Computed values

With RPBE//rev-vdW-DF2, we obtain for the reaction Ru(CH2CHCH2)2(cod)* → Ru(CH2CHCH2)(cod)* + CH2CHCH2* on Ru(0001) precovered with 7.5 NH per nm² (1.59 nm² cell, cod: 1,5-cyclooctadiene) (remark: the layer has a lower arrangement that the search missed) a transition-state level on the energy profile, with the gas-phase reactant as zero of 2.18 eV.
Calculations on the reaction Rh(MeCp)(chd)* → Rh(cyclo[C(CH2)CHCHCHCH])(chd)* + H* on Rh(111) precovered with 10.2 H per nm² (1.57 nm² cell, chd: 1,3-cyclohexadiene) with r²SCAN+rVV10//rev-vdW-DF2 (remark: the same calculation in rev-vdW-DF2 missed its lab check on clean surfaces' barriers; any barrier to entering the layer is left out; the slab's lower magnetic state isn't used) yield a transition-state level on the energy profile, with the gas-phase reactant as zero of -1.26 eV.
Calculations on the reaction Mo(CH2CHCH2)Cp(CO)2* → Mo(CH2CCH2)Cp(CO)2* + H* on Mo(321) precovered with 10.8 H per nm² (periodic surface cell of 1.67 square nanometres) with optB88-vdW//rev-vdW-DF2 (remark: the same calculation in rev-vdW-DF2 missed its lab check on clean surfaces' barriers; the barrier may be too low, as DFT didn't follow the whole path; the top lies below the separated reactants or products) yield a transition-state level on the energy profile, with the gas-phase reactant as zero of -2.38 eV.
With rev-vdW-DF2, we obtain for the reaction IrCl(CO)3* → IrCl(CO)2* + CO* on Ir(111) precovered with 5.8 CH3 per nm² (1.03 nm² cell) (remark: this method missed its lab check on clean surfaces' barriers; the saddle has no imaginary mode on a rigid slab; the layer rearranges into a higher form than its reference, and a lower one may exist) a transition-state level on the energy profile, with the gas-phase reactant as zero of -1.96 eV and a ΔE$_{TS}$ relative to the clean surface (gas-phase reference for both) of 1.35 eV.